Compound; Symmetry; Case; Functional; Shortest Si–Al bond length, q = -2 [Å]
ordered AlSb0.75As0.25; #215; interstitial Si (Si_i), an ordered alloy; HSE06; 2.36